DFT (PBE) gives ZnSiN2 (R3m, no. 160) an electron effective mass of 0.20 electron masses. PET-MAD-S 1.6 (machine-learned potential) predicts that the (11-20) surface of PtSTe (P3m1) (7.7 Å film) has a surface energy of 1.0 J/m². HSE06 hybrid DFT predicts that the (100) surface of Hf2PbSi (Pmn21) (4.0 Å film) has a work function of 4.3 eV. DFT (PBE) predicts that NbPS(001) surface (Immm, no. 71) (12.0 Å slab) has a density of states within about 0.2 eV of the Fermi level of 0.313 states/eV per atom. DFT (PBEsol) predicts that WMoSi4(100) surface (C2/m, no. 12) (15.7 Å slab) has a density of states within about 0.2 eV of the Fermi level of 0.324 states/eV per atom. MACE-MPA-0 (machine-learned potential) predicts that K4ZnPAs (R3m, no. 160) has a volume of 36 Å³ per atom. DFT (PBE) gives the (010) surface of Al3BP4 (Cm) (5.6 Å film) an ionization energy of 5.5 eV. DFT (PBE) predicts that ScAlN2(11-20) surface (P-6m2, no. 187) (3.5 Å slab) (remark: doubtful: it includes the strain energy of another functional's geometry) has a surface energy of 1.3 J/m². DFT (PBEsol) predicts that HgZnTe2(11-20) surface (P3m1, no. 156) (6.7 Å slab) has a theoretical smallest direct gap of 1.547 eV. DFT (PBEsol) gives the Pt_Fe× defect in FeCo2PtNi4 (P-4m2, no. 115) (supercell size: 32 atoms) a mean outward shift of the defect site's first shell of neighbours of 0.044 Å and a largest shift of a host atom of 0.059 Å. PBE+D3(BJ) gives the Br_Se defect in InGaSeTe (R3m, no. 160) (dopant: Br, 25%) a theoretical gap between filled and empty levels of 0.000 eV. In the lab, AgCl (Fm-3m) shows a formation enthalpy of -127 kJ/mol (cubic, 298 K). r2SCAN meta-GGA predicts that rock-salt AgCl has a formation energy of -0.6 eV per atom.